First-principles data

r²SCAN+rVV10 run on Lu2HfSnS6 (space group Fdd2), (012) surface finished: surface formation energy = 0.62 J m-2
r²SCAN run on Li5Pd3H5 (space group P4/mmm, no. 123) finished: magnetic moment = 0.00 μB per atom
HSE06 with spin-orbit coupling where it matters, averaged at 300 K, over all directions run on MgZn2BeTe4 (space group I-4) finished: HSE06 mean hole effective mass mh* = 0.57 m_0
r²SCANh run on Y7Cu16TaO32 (space group C2) finished: calculated density = 6.51 g/cm3, energy above the convex hull of competing phases = 22 meV/atom